Compound & Symmetry & System & Theory & Remark & Result \\
\hline
Zn_6/α-cristobalite SiO$_{2}$(101) with 4.9 single Si–OH groups per nm² & - & minimum-energy configuration found, non-reacted with the surface & r2SCAN+rVV10 & this method missed its lab check & binding energy per atom against isolated adatoms (positive if bound) 0.34 eV; energy per atom relative to the bulk metal 1.19 eV; binding energy per atom against free atoms (positive if bound) 0.50 eV; energy to split into adsorbed clusters of 4 and 2 atoms 0.52 eV; energy to split into adsorbed clusters of 3 and 3 atoms 1.06 eV \\
Si vacancy defect near the (001) Si/Al$_{2}$O$_{3}$ interface & - & 1.8 Å into the Si from interface 2, the lower (001) face of Si against Al2O3, at a site bonded to 4 Si & TASK & one site in one model; a metastable level in HSE06; includes a wider rearrangement of the stack; not converged with the cell's size; the same calculation in HSE06 missed its lab check & transition level above valence band of Si (+2/+1) 0.27 eV \\
an intermediate of the gas-phase ligand exchange WO2Cl2 + Al(N(CH3)2)3 → WO2(N(CH3)2)Cl + Al(N(CH3)2)2Cl & - & singlet, with both the old and the new bonds & PBE0-D3(BJ)//ωB97X-D3(BJ) & not checked against measurements & enthalpy at 298 K relative to the separated reactants -143.6 kJ/mol \\
[Fe(H$_{2}$O)$_{6}$]³⁺(aq) + C$_{4}$H$_{13}$N$_{3}$(aq) ⇌ [Fe(C$_{4}$H$_{14}$N$_{3}$)(OH)(H$_{2}$O)$_{3}$]³⁺(aq) + 2 H$_{2}$O & - & ligand, in any protonation state: diethylenetriamine & ωB97M-V/C-PCM//B3LYP-D4 with no outer waters & the same calculation in ωB97M-V/SMD missed its lab check & log10 of the binding constant at 25 °C 34.3 \\
Ir(111) with no preadsorbed species & - & band of the antisymmetric B-F stretch of F bonded to B (one mode per cell) at the reacting site before the step F* + BF2* → BF3 (earlier: BF3 dissociates at its bond to F), 1.0 nm² supercell & r2SCAN+rVV10 & such values missed their lab check in r2SCAN+rVV10 & harmonic wavenumber 1289 cm-1 \\
reaction NH* → H* + N* on Al/Co-terminated CoAl(110) precovered with 6.6 Al(CH3) per nm² & - & 0.91 nm² surface supercell & RPBE//rev-vdW-DF2 & an adsorbed state may be short-lived; the barrier may be too high, as the path starts above the reactants' lowest state; the layer rearranges into a higher form than its reference, and a lower one may exist & activation barrier from the adsorbed reactant 2.10 eV \\
dimer-reconstructed diamond(100)-(2×1) capped with one H per dimer atom & - & etch step (*C)2(*CH)CH + HCl(g) → (*C)2(*CH)CCl + H2(g) (HCl replacing H), 1.01 nm² supercell & r2SCAN+rVV10 & - & length of the new C-Cl bond in the product 1.82 Å \\
aqueous [Zr(C$_{6}$H$_{4}$NO$_{2}$)(OH)(H$_{2}$O)$_{5}$]²⁺ ion & - & dodecahedral, singlet, ligand bound by 1 carboxyl O and 1 ring N; ligand, in any protonation state: picolinate & B3LYP-D4/C-PCM with no outer waters & - & highest harmonic wavenumber 3820 cm-1 \\
amorphous In-Ga-O with In:Ga = 1:5 & - & O atom (bonded to 1 In and 2 Ga; 3.83 Å from the defect) at interstitial H (charge +1; as a hydroxyl; nearest metals Ga at 2.3 Å, Ga at 2.5 Å, Ga at 2.6 Å, Ga at 3.0 Å and Ga at 3.2 Å) & r²SCAN & not checked against measurements; a learned potential made the glass; without the cell's charged background, about 0.2 eV higher per unit of positive charge; with the core hole its sign may differ & initial-state O 1s binding-energy shift (relative to its element's mean in the defect-free film) 0.04 eV; initial-state O 1s binding-energy shift (relative to the same atom without the defect) 0.24 eV \\
Ni$_{3}$Al & Pm$\bar{3}$m & randomly distributed O interstitials, 5.8 per 100 host sites, ferromagnetic initial configuration & LDA on PBEsol geometries & any ferromagnetism of this host is weak, and may not be real & density of states at the Fermi level 1.1 states/(eV atom) \\
TiN & Fm$\bar{3}$m & interstitial vanadium diffusion & RPBE on r2SCAN geometries & not checked against measurements & migration barrier (in all three dimensions) 0.32 eV; solution energy at the highest saddle (against bulk V) 7.92 eV \\
Ta$_{2}$C & P$\bar{3}$m1 & vacancy-mediated iridium diffusion, Ta-site species + V_Ta pair, chemical-potential range cut off by elemental precipitation or spontaneous vacancies, stability against other compounds not imposed & PBEsol on r2SCAN geometries & the same calculation in r2SCAN missed its lab check; diffusion in real samples may be far faster & activation energy of diffusion with equilibrium vacancies (Ta-rich) 7.69 eV; activation energy of diffusion with equilibrium vacancies (C-rich) 6.69 eV \\
amorphous InGaZnO4 & - & metal with a share of the trapped electrons at an O vacancy holding one H (charge -1; with two electrons trapped on metals) & HSE06 on r2SCAN geometries & such values missed their lab check, which had only other elements; a learned potential made the glass; most sites may ionize in a larger cell; some sites aren't minima in HSE06; some sites include a lasting rearrangement of the glass; most sites are probably less stable than at charge +1 & size of the quadrupole coupling C_Q of ¹¹⁵In (mean over the 4 sites where it's bonded to 4 O and 1 H) 216 MHz; size of the quadrupole coupling C_Q of ¹¹⁵In (mean over the 8 sites where it's bonded to 5 O) 221 MHz \\
H/Ge(100)-(2×1) with H-Ge-Ge-H dimers & - & etch step (*Ge)2(*GeH)GeCl + HF(g) → (*Ge)2GeClF + *GeH2 (HF breaking the Ge-Ge dimer bond), 1.28 nm² supercell & rev-vdW-DF2//r2SCAN+rVV10 & not checked against measurements & adsorption energy before reaction (negative if bound) -0.35 eV; reaction energy (from the separated reactants to the product) -0.35 eV \\
monoclinic ZrO$_{2}$ & - & zirconium-site tungsten (W$_{Zr}$), charge +1, spin 1/2, about C1 symmetry, nucleus: O with 1 W at 2.02 Å and 2 Zr at 2.10 Å, 2.02 Å from the atom with the most spin & PBEsol on HSE06 geometries & - & isotropic ¹⁷O hyperfine coupling a 1.34 MHz; axial ¹⁷O hyperfine coupling b (A∥ = a + 2b) -2.86 MHz; quadrupole coupling eQVzz/h of ¹⁷O -2.26 MHz; net spin on the atom (in its Voronoi cell) 0.024 electrons \\
α-AlF3 & R-3c & Pt on Al's site & DD-RSH-CAM & this charge state isn't settled & distance from the Pt atom to its nearest neighbour, F (charge +3) 1.81 Å; displacement of the Pt atom from the lattice site (charge +3) 0.00 Å; distance from the Pt atom to its nearest neighbour, F (charge +2) 1.81 Å; displacement of the Pt atom from the lattice site (charge +2) 0.01 Å; distance from the Pt atom to its nearest neighbour, F (charge +1) 1.87 Å; displacement of the Pt atom from the lattice site (charge +1) 0.01 Å \\
amorphous In-Zn-O with In:Zn = 1:3 & - & Zn atom (neighbours O at 1.95, 1.99, 2.03 and 2.05 Å; nearest metal Zn at 2.94 Å; 2.12 Å from the defect) at an O vacancy (charge +2; the missing O was bonded to 1 In and 4 Zn; nearest metals Zn at 2.0 Å, Zn at 2.1 Å, Zn at 2.3 Å, In at 2.4 Å and Zn at 3.0 Å) & HSE06 ΔSCF on r2SCAN geometries & not checked against measurements; a learned potential made the glass; includes a lasting rearrangement of the glass; without the cell's charged background, about 0.2 eV higher per unit of positive charge & core-level Zn 2p binding-energy shift (relative to its element's mean in the defect-free film) 0.38 eV \\
aqueous [Cr(C3H2O4)(OH)(H2O)3] & - & octahedral, quartet, ligand bound by 2 carboxyl O; ligand, in any protonation state: malonate & ωB97M-V/SMD//B3LYP-D4 with no outer waters & - & lowest Wiberg bond order from Cr to the ligand's carboxyl O 0.45; highest Wiberg bond order from Cr to the ligand's carboxyl O 0.46; Wiberg bond order from Cr to hydroxide 0.65; lowest Wiberg bond order from Cr to water 0.23; highest Wiberg bond order from Cr to water 0.27 \\
Si$_{2}$Cl$_{6}$_ad on the Si termination of tetragonal MoSi$_{2}$(112) already bearing F adatoms at an areal density of 12.1 nm⁻² & - & 1.24 nm² surface supercell & r2SCAN+rVV10//rev-vdW-DF2 & the same calculation in rev-vdW-DF2 missed its lab check on clean surfaces; the surface itself rearranges; may include a further rebuilding of the surface & adsorption energy (negative if bound) -0.72 eV; change in adsorption energy from the clean surface (positive if weaker) -0.12 eV \\
amorphous Ga-Zn-O with Ga:Zn = 1:1 & - & O atom (bonded to 2 Ga and 1 Zn; 2.73 Å from the defect) at interstitial H (charge -1; as H on metal; nearest metals Zn at 1.7 Å, Zn at 1.8 Å, Ga at 3.0 Å, Ga at 3.1 Å and Ga at 3.1 Å) & r²SCAN & such values missed their lab check; a learned potential made the glass; usually not the lowest form at this charge & quadrupole coupling C_Q of ¹⁷O -4.68 MHz; field-gradient asymmetry η 0.82 \\
ferroelectric orthorhombic HfO$_{2}$ & - & nitrogen-nitrogen pair (N$_{O}$–N$_{O}$), charge +3, spin 1/2, on the O site with 3 Hf at a mean 2.10 Å and the O site with 4 Hf at a mean 2.18 Å, about C1 symmetry, nucleus: Hf with 6 O at 1.96 to 2.35 Å and 2 N at 2.21 to 2.70 Å, 2.7 Å from the atom with the most spin & DD-PBE0 on HSE06 geometries & the electron may be partly the host's own; the isotropic part lacks core polarization & isotropic ¹⁷⁷Hf hyperfine coupling a 68.1 MHz; axial ¹⁷⁷Hf hyperfine coupling b (A∥ = a + 2b) 6.95 MHz \\
short-circuited CoSi$_{2}$/o-ZrO$_{2}$/CoSi$_{2}$ heterostructure (polar Pca2_1 phase, Co-terminated electrodes, all layers (001)-oriented) & - & 8 cation planes thick, fluorite-type CoSi2 strained to fit the film, abrupt single-domain model, polarization counted from cubic fluorite, polarized from bottom to top, with one O moved from the film's outermost layer into the electrode at the bottom interface, one per 53 Å², neutral cell, planes counted from the interface that the polarization points away from & r2SCAN+rVV10 & not checked against measurements & defect-induced band shift relative to the Fermi level in cation plane 1 -0.12 eV; defect-induced band shift relative to the Fermi level in cation plane 2 -0.25 eV; defect-induced band shift relative to the Fermi level in cation plane 3 -0.26 eV; defect-induced band shift relative to the Fermi level in cation plane 4 -0.19 eV; defect-induced band shift relative to the Fermi level in cation plane 5 -0.14 eV; defect-induced band shift relative to the Fermi level in cation plane 6 -0.09 eV \\
clean C54-TiSi$_{2}$(001) & - & surface Ti atom (bonded to 8 Si, and to Br of the adsorbate; 0.1 Å above the adsorbate-free surface's top heavy atom; one of 2 alike) beside intact adsorbed TiBr4, θ = 0.64 nm⁻² & r2SCAN+rVV10 & the thin slab distorts; the surface is metastable, as it has a lower form; partly dissociated, with a bond stretched by over 18% & shortest bond length Ti-Si 2.60 Å; longest bond length Ti-Si 2.85 Å; bond length Ti-Br (to the adsorbate) 2.71 Å \\
gaseous NO2 & - & name: nitrogen dioxide & G0W0@ωB97X-D3(BJ)//ωB97X-D3(BJ) & not checked against measurements & binding energy of occupied level 13 (counted from the highest, with levels of like energy grouped) 34.1 eV; binding energy of occupied level 14 (counted from the highest, with levels of like energy grouped) 35.0 eV; binding energy of occupied level 15 (counted from the highest, with levels of like energy grouped) 39.3 eV \\